Task: estimate the r2SCAN result for t-ZrO2.
Answer: bulk modulus 188 GPa
Experimentally, ZrO2 (ZrO2 type, 7-coordinated, P21/c) has a bulk modulus of 210 GPa.

Q: What does PBEsol give for MgPdSn (space group F-43m, No. 216)?
A: The bulk modulus is 87 GPa.

Task: estimate the r2SCAN result for Zn2SeS (space group P-4m2).
Answer: bulk modulus 71 GPa

Q: What does r2SCAN give for Cs5Ta2Nb3O10F10 (space group Cm, No. 8)?
A: The bulk modulus is 49 GPa.

Q: What does r2SCAN give for Mn5Fe2H13 (space group P-1)?
A: The bulk modulus is 71 GPa.

Q: What does r2SCAN+U give for Ba2CuO3 (space group P4_2/mmc, No. 131)?
A: The bulk modulus is 94 GPa.

Task: estimate the r2SCAN+rVV10 result for molybdite (MoO3).
Answer: bulk modulus 61 GPa

Task: estimate the PBEsol result for RhSi2 (space group Fm-3m, No. 225).
Answer: bulk modulus 176 GPa

Task: estimate the r2SCAN result for HfZr3N4 (space group P3m1, No. 156).
Answer: bulk modulus 256 GPa

Task: estimate the r2SCAN result for Cs15RbSn8Br12Cl36 (space group Pmm2, No. 25).
Answer: bulk modulus 12 GPa

Q: What does r2SCAN give for Lu2IBr5 (space group C2, No. 5)?
A: The bulk modulus is 7 GPa.

Task: estimate the r2SCAN result for CrGeO3 (space group P-31m, No. 162).
Answer: bulk modulus 135 GPa

Task: estimate the r2SCAN+rVV10 result for LiBa6ScTe4S6 (space group P-3, No. 147).
Answer: bulk modulus 31 GPa

Task: estimate the r2SCAN result for NdZrCrB6 (space group Pbam).
Answer: bulk modulus 211 GPa

Q: What does r2SCAN give for RbB2AsO6 (space group Pna2_1, No. 33)?
A: The bulk modulus is 28 GPa.

Task: estimate the r2SCAN+rVV10 result for LiInTe2 (space group Pna2_1, No. 33).
Answer: bulk modulus 27 GPa